Pb2BiTaO6 (No. 123) / WC / DOS near EF (about ±0.2 eV) 0.181 states/eV per atom
Y3Mn3Zn2N2 (No. 166) / GGA-PBEsol / volume per atom 15.9 Å³ per atom
ZrNiSb (No. 63) / rev-vdW-DF2 / DOS near EF (about ±0.2 eV) 0.714 states/eV per atom
CoGeO3 (No. 63) / vdW-DF-cx (remark: not the ground state) / net magnetic moment μ 0.60 μB/atom
La2Cr2CSi2 (No. 139) / LDA / DOS near EF (about ±0.2 eV) 0.906 states/eV per atom / Hill shear modulus 53.06 GPa / E_VRH 126.2 GPa / elastic stiffness coefficient c11 262.3 GPa / elastic stiffness coefficient c12 48.24 GPa / elastic stiffness coefficient c13 15.55 GPa
TiIrGa (No. 194) / GGA-PBEsol / DOS near EF (about ±0.2 eV) 0.560 states/eV per atom / Hill shear modulus 55.55 GPa / E_VRH 152.7 GPa / elastic stiffness coefficient c11 347.6 GPa / elastic stiffness coefficient c12 194.5 GPa / elastic stiffness coefficient c13 113.2 GPa
W3TaS2Se4Te2 (No. 156), P3m1 ordered phase, 0% dissimilar pairs / rev-vdW-DF2 / DOS near EF (about ±0.4 eV) 0.292 states/eV per atom
BaAg2Ge2 (I4/mmm), +2.4% uniaxial strain along [100], other dimensions held / r²SCAN / mean distance to the closest neighbouring atom 2.801 angstrom / shortest Ge nearest-neighbour distance 2.518 angstrom / maximum first-shell Ge–neighbour separation r_max 2.765 angstrom